Q: What does ωB97M-V//ωB97X-D3(BJ) give for the gas-phase fragmentation of WOCl$_{3}$⁺ to Cl⁺ and neutral WOCl$_{2}$ (remark: not checked against measurements; a ground state's spin is unsure)?
A: The ΔE$_{diss}$(0 K) is 8.56 eV.

Task: estimate the ωB97M-V//ωB97X-D3(BJ) result for PbF$_{2}$⁻(g) → PbF⁻(g) + F(g) (remark: not checked against measurements).
Answer: ΔE$_{diss}$(0 K) 4.77 eV

Q: What does ωB97M-V//ωB97X-D3(BJ) give for the gas-phase dissociation InCp⁺ → In + Cp⁺ (remark: not checked against measurements)?
A: The ΔE$_{diss}$(0 K) is 3.67 eV.

Task: estimate the ωB97M-V//ωB97X-D3(BJ) result for the gas-phase dissociation Ru(EtCp)Et(CO)⁻ (rearranged) → RuEt(CO) + EtCp⁻ (remark: not checked against measurements).
Answer: ΔE$_{diss}$(0 K) 3.12 eV

Task: estimate the ωB97M-V//ωB97X-D3(BJ) result for the gas-phase dissociation TaCl4(SMe)⁺ → TaCl3(SMe) + Cl⁺ (remark: not checked against measurements).
Answer: ΔE$_{diss}$(0 K) 7.76 eV

Q: What does ωB97M-V//ωB97X-D3(BJ) give for RuO$_{2}$Br⁻(g) → RuO$_{2}$⁻(g) + Br(g) (remark: not checked against measurements; unsure, as CCSD(T) disagrees)?
A: The ΔE$_{diss}$(0 K) is 3.71 eV.

Task: estimate the ωB97M-V//ωB97X-D3(BJ) result for the gas-phase dissociation AsH2(SiMe3)⁺ → AsH(SiMe3)⁺ (rearranged) + H (remark: not checked against measurements).
Answer: ΔE$_{diss}$(0 K) 2.34 eV

Q: What does ωB97M-V//ωB97X-D3(BJ) give for the NH$_{2}$⁻ + VO(NH$_{2}$)$_{2}$ fragmentation channel of gas-phase VO(NH$_{2}$)$_{3}$⁻ (remark: not checked against measurements; unsure, as CCSD(T) disagrees)?
A: The ΔE$_{diss}$(0 K) is 3.48 eV.